{"compound": "SnPb4S3Se2(010) surface", "space_group": "Imm2", "system": "11.9 Å thick film", "method": "DFT-HSE06", "theoretical smallest direct gap [eV]": 1.587}
{"compound": "RhAsTe", "system": "thin film exposing the (001) face, thickness ≈ 12 Å", "method": "WC", "remark": "doubtful: the gap is so narrow that the bands may be crossed or inverted", "theoretical smallest direct gap [eV]": 0.171}